| crystal | system | functional | remark | work function [eV] |
|---|---|---|---|---|
| HfZrSn$_{2}$Se$_{8}$ (hafnium zirconium tin selenide) | two-dimensional crystal, -1.2% uniaxial strain in its plane, at right angles to a shortest lattice vector | vdW-DF2 | - | 6.09 |
| TaMoTe$_{4}$ (tantalum molybdenum telluride) | two-dimensional crystal | r²SCAN | - | 5.06 |
| tantalum diselenide | two-dimensional crystal | LDA | - | 5.63 |
| zirconium monochloride | two-dimensional crystal, +0.8% biaxial strain in its plane | GGA-PBEsol | - | 3.83 |
| copper(II) oxide | two-dimensional crystal | WC | - | 4.94 |
| tin(IV) selenide | two-dimensional crystal, on the lattice of WSe2 | HSE | doubtful: this k-mesh is coarse for a metal | 4.16 |
| NaTa$_{2}$S$_{4}$ (sodium tantalum sulfide) | two-dimensional crystal | GGA-PBE | - | 5.75 |
| CoSb$_{2}$Te$_{4}$ | two-dimensional crystal | GGA-PBE | - | 4.08 |